Calculated properties

1. Mn4FeCo3 (Pmmm): PBEsol net magnetic moment 1.87 μB per atom
2. Ni3PdPt2 (P3m1): HSE06 net magnetic moment 0.70 μB per atom
3. CoIn2TiO6 (R3), +1.5% biaxial strain in the (0001) plane: r2SCAN net magnetic moment 0.30 μB per atom
4. Mn2Fe4CoNi5 (Pmm2), -0.5% uniaxial strain along [010]: HSE06 net magnetic moment 2.01 μB per atom
5. rutile O2V (P4_2/mnm), -1.5% uniaxial deformation along [110]: LDA net magnetic moment 0.32 μB per atom
6. SrCr4Se8 (R-3m), spins alternating (10-10) planes: HSE06 net magnetic moment 0.01 μB per atom
7. Ca2CoNi3P4 (P-4m2): PBEsol net magnetic moment 0.12 μB per atom
8. FeHfNi6 (P4/mmm), +2% uniaxial deformation along [001]: LDA (VWN) net magnetic moment 0.56 μB per atom
9. LiNdSe2 (R-3m): r2SCAN net magnetic moment 0.75 μB per atom
10. In2Ga2ZnCuO8 (Pm), -1% uniaxial strain along [010]: PBEsol net magnetic moment 0.07 μB per atom
11. FePbSn (Ima2), ferromagnetic (001) sheets with alternating magnetization: PBEsol net magnetic moment 0.00 μB per atom
12. Co7Cu (Fm-3m): PBEsol+SOC net magnetic moment 1.40 μB per atom
13. Ag3Pt3Ru2 (Pmm2): PBEsol net magnetic moment 0.33 μB per atom
14. BaCoP2V (I-4m2): LDA net magnetic moment 0.07 μB per atom
15. CuGeMn2 (P4/mmm), magnetic configuration: parallel: SCAN+rVV10 net magnetic moment 1.52 μB per atom
16. CoMn2O4S2 (Cm): rVV10 net magnetic moment 0.56 μB per atom
17. V2OH2F2 (C2/c): TASK net magnetic moment 0.57 μB per atom
18. MnO8Rh2W (Cmmm): r2SCAN net magnetic moment 0.27 μB per atom
19. γ′-Ni3Al (Pm-3m): LDA net magnetic moment 0.12 μB per atom [measured: saturation moment per atom = 0.0563 μB (magnetization measurement)]
20. IrNi3Pt4 (I4/mmm): LDA net magnetic moment 0.18 μB per atom
21. Ni2AgCu5 (C2/m): HSE06 net magnetic moment 0.19 μB per atom
22. Se8SnTa2V (P3m1), -3% uniaxial deformation along [11-20]: r2SCAN net magnetic moment 0.10 μB per atom
23. CuIn2S4 (P6_3mc): PBEsol+D3(BJ) net magnetic moment 0.00 μB per atom
24. RuPtCuAl3 (Pmm2): r2SCAN net magnetic moment 0.00 μB per atom
25. Cl2F6Fe (R-3), P = 1.5 GPa: rev-vdW-DF2 net magnetic moment 0.22 μB per atom
26. MnCoAl2 (P4/mmm): HSE06 net magnetic moment 1.20 μB per atom
27. Fe4GaN2Zn (P-6m2): LDA+SOC net magnetic moment 0.45 μB per atom
28. ReSe4Sn (P2/m): r2SCAN+rVV10 net magnetic moment 0.31 μB per atom
29. Ir4Mn5 (I4/mmm), P = 12 GPa: r2SCAN (remark: not the ground state) net magnetic moment 0.84 μB per atom
30. rhombohedral BiFeO3, -1% (11-20) biaxial strain: WC net magnetic moment 0.00 μB per atom [measured: BiFeO3 (perovskite): saturation moment per atom = 0.01 μB (in a saturating field, 5 K, weak ferromagnetism of canted antiferromagnet, epitaxial film, SQUID magnetometry)]
31. FeS (P-6m2): HSE06 (remark: not the ground state) net magnetic moment 1.91 μB per atom
32. MnN2S2 (P-3m1): TASK net magnetic moment 0.60 μB per atom